Within r2SCAN ΔSCF on r2SCAN+rVV10 geometries, a surface Al atom (bonded to F and 3 O; 1.6 Å below the adsorbate-free surface's top heavy atom) beside intact adsorbed HF on amorphous Al₂O₃ with 7.2 F atoms/nm² (coverage 0.90 × 10¹⁴ cm⁻²) (remark: its lab check passed, but had no case like this; one small patch, and a learned potential made the glass; the surface is metastable, as it has a lower form; at best metastable, as a reacted form is lower; a bond of the surface opens) is found to have a core-level Al 2p3/2 binding-energy shift (relative to the substrate's own line) of -0.13 eV, an initial-state part of the Al 2p3/2 shift (relative to the substrate's own line) of -0.59 eV and a final-state (screening) part of the Al 2p3/2 shift (relative to the substrate's own line) of 0.46 eV.